First-principles data

Within PET-OMat-S (machine-learned potential), Hg_{Cd} (site 2 of 2) in tetragonal Cd2GeSiP4 [No. 82] (substitution level 1/10) is found to have a substitution energy E_sub of 0.59 eV.
IrCoGa2 [P4/mmm] was studied in HSE06 (remark: doubtful: it includes the strain energy of another functional's geometry), where its formation energy equals -0.42 eV atom⁻¹.
Within PBEsol, tetragonal Sr2GeO4 [No. 139] (remark: doubtful: it relaxed to a cell whose proportions differ from the given one's by over 8%) is found to have a hole effective mass (harmonic mean over directions) of 1.288 m_0.
The (0 0 1) facet of cubic BaIr2 intermetallic [No. 212] (d_slab = 6.7 Å) was studied in r2SCAN, where its mean nearest-neighbor separation equals 2.617 Å, its film thickness measured between the outermost atomic centers equals 5.569 Å and its smallest interatomic separation equals 2.344 Å.
Within r2SCAN+SOC, Hg_{In} (site 4 of 4) in tetragonal Ca2LaIn9 intermetallic [No. 123] (substitution level 1/18) (remark: doubtful: it includes the strain energy of another functional's geometry) is found to have a substitution energy E_sub of 0.04 eV.
Mo_{W} in cubic WIrO6 (tungsten iridium oxide) [No. 225] (substitution level 1/4) was studied in r2SCAN+rVV10 (remark: doubtful), where its electron spin polarization in an energy window around EF equals 20.22 %, its total spin moment per cell equals 5.195 μB and its maximum local spin moment equals 0.532 μB.
The (1 1 0) facet of tetragonal BeCdSe2 (beryllium cadmium selenide) [No. 122] (d_slab = 6.0 Å) was studied in HSE06, where its mean nearest-neighbor separation equals 2.275 Å, its film thickness measured between the outermost atomic centers equals 4.713 Å and its smallest interatomic separation equals 2.134 Å.
Within MS1, Lu_{Ti} (11-fold site) in hexagonal Ti2Sn intermetallic [No. 194] (substitution level 1/24) is found to have a density of states within about 0.4 eV of the Fermi energy of 0.841 states/eV per atom.
The (11-20) facet of trigonal La2Pt3NiIn2 intermetallic [No. 156] (d_slab = 6.9 Å) was studied in PET-OMat-S (machine-learned potential), where its surface formation energy equals 0.93 J/m2.
The (11-20) facet of rhombohedral ZnSe (zinc selenide) [No. 160] (d_slab = 4.0 Å) was studied in PBEsol, where its surface formation energy equals 0.32 J/m2. Experiment gives ZnSe (F-43m) a surface energy of 0.6 J/m² ((110) face, fracture energy, fracture experiments).
Within HSE06, the (11-20) facet of rhombohedral Sc2InSe (scandium indium selenide) [No. 166] (d_slab = 3.6 Å) is found to have a density of states within about 0.2 eV of the Fermi energy of 0.565 states/eV per atom.
HT-TiPtGe was studied in r2SCAN, where its formation energy equals -0.85 eV atom⁻¹.
The (1 0 0) facet of tetragonal MgCd2Hg2Se5 (magnesium cadmium mercury selenide) [No. 119] (d_slab = 6.5 Å) was studied in r2SCAN, where its surface formation energy equals 0.35 J/m2.
Within r2SCAN, Te_{i}^{0} in hexagonal ordered YTe0.5S0.5 [No. 194] (32-atom host supercell) is found to have a largest displacement of a host atom of 2.244 Å.
Within PBEsol+DMFT, Pd_{Ni} (site 1 of 4) in trigonal IrPt4Ni7 intermetallic [No. 164] (Pd doping level: 14.3%) is found to have a maximum PM-phase persistent d-shell moment of 0.477 μB and a max. d-shell μ_inst of 1.068 μB.
Within HSE12s, a (10-10) film of Co2Ni2Cu (about 8 Å thick (on the ordered crystal's own axes), with Ir for the outermost Ni) is found to have a calculated energy band gap of 0.00 eV.
The (101) surface of Co2CuAl3 [P4/mmm] (13.4 Å film) was studied in HSE12s (remark: doubtful: the cells may be in different spin or electronic states, so their differences needn't come from the stated change), where its E_vac − EF equals 3.88 eV.
Within PBEsol, tetragonal Na2TlNbO4 (sodium thallium niobium oxide) [No. 121] is found to have a hole effective mass (harmonic mean over directions) of 1.958 m_0.
Within r2SCAN, a neutral Pt vacancy (4-fold site) in Sr2Pt3PdAl4 [P-4m2] (30-atom cell) is found to have a density of states within about 0.4 eV of the Fermi energy of 0.453 states/eV per atom.
Within r2SCAN, V_{H}^{0} (11-fold site) in rhombohedral Ac2SH4 [No. 166] (supercell size: 49 atoms, reference: pure elements) is found to have a formation energy E_f of 1.22 eV.
Within AM05+U, Fe_{Ni} (site 1 of 2) in monoclinic Ni3Se4O10Cl2 [No. 12] (Fe doping level: 11.1%) (remark: not the ground state) is found to have a total spin moment per cell of 20 μB and a maximum local spin moment of 3.753 μB.
monoclinic NbMoWSe6 (niobium molybdenum tungsten selenide) [No. 8] was studied in rVV10, where its formation energy equals -0.61 eV atom⁻¹.
The (11-20) facet of hexagonal InSn intermetallic [No. 187] (d_slab = 14.6 Å) was studied in r2SCAN (remark: doubtful: the cells may differ in a second way, such as a distortion that only some of them made, so their differences needn't come from the stated change), where its E_vac − EF equals 4.14 eV.
Within r2SCAN, Sn substituting for Sb in Cu3SbTe4 [Pmn21] (1 in 4) is found to have a density of states within about 0.4 eV of the Fermi energy of 0.351 states/eV per atom.